Simulation summary

PBEsol ΔSCF on r2SCAN+rVV10 geometries predicts that an S atom (in FeHS; bonded to H and Fe; accepting an H bond from O) of the adsorbed product of the step O-Fe(C5H5)* + H2S → O-Fe(SH)* + CpH (earlier: FeCp2 binds at O-H and loses Cp as CpH) on (101) face of alpha-cristobalite SiO2 carrying 4.9 hydroxyls per square nanometre as single silanols (areal coverage of 0.61 per square nanometer) (remark: not checked against measurements; the product may have lower forms; less sure, as electrons probably drifted into a level that the hole pulls down) has a S 2p3/2 chemical shift referenced to the sulfur atom bonded to 2 H in the free H2S molecule of -2.02 eV.